Crystal, Case, Functional, Remark, "d_Si-Cl (new bond, product) [Å]"
"Si(111) capped by a monolayer of Cl, one on each topmost Si", "etch step (*Si)2SiCl2 + Cl(g) → (*Si)SiCl3 + *Si• (Cl• breaking the Si-Si back bond; once the site has reacted with 1 Cl2), 1.15 nm² surface cell", r2SCAN+rVV10, an adsorbed atom starts beneath the surface; includes the strain of a crowded layer; its electronic state is in doubt; other bonds change too, 2.05